Relaxed structures from a DFT study of the gas-phase protolysis NiCl2 + HBr → NiBrCl + HCl

They can include metastable forms and fragments. Learned potentials proposed many of the starting structures.

The products' complex (1 Br, 2 Cl, 1 H and 1 Ni atoms, triplet), relaxed in ωB97X-D3(BJ):
5
pbc="F F F"
Ni -0.119 -0.778 -0.434
Cl 0.512 1.52 0.02
Cl 0.46 -0.955 -2.451
Br -0.933 -1.208 1.633
H 0.08 1.422 1.232

The reactants' complex (1 Br, 2 Cl, 1 H and 1 Ni atoms, triplet), relaxed in ωB97X-D3(BJ):
5
pbc="F F F"
Ni -0.375 -0.689 -0.532
Cl -1.031 -1.287 1.396
Cl -0.034 -0.582 -2.612
Br 0.881 1.383 0.186
H 0.56 1.174 1.562
